In1 Nb4 Pd1 (Cmmm) by r2SCAN → volume 17.9 Å^3/atom
Al4 Ir1 Ni2 Ru1 (R-3m) by r2SCAN → 3p orbital population per Al atom (occupied states) 2.2, occupied Al 3p band centre relative to EF -4.86 eV
In1 Ir6 Ti5 (Cmmm) by r2SCAN → zz component of the In electric-field-gradient tensor in its principal axis system -6.09 ×10²¹ V/m², (Vxx − Vyy)/Vzz at the In site 0.55, size of the In NMR quadrupolar coupling CQ 114 MHz, highest In NQR frequency 18.5 MHz
Au2 Sn1 Sr2 (Immm) by r2SCAN → reflectivity (450 nm) 53 %, reflectivity (550 nm) 59 %, reflectivity (633 nm) 66 %, reflectivity (650 nm) 67 %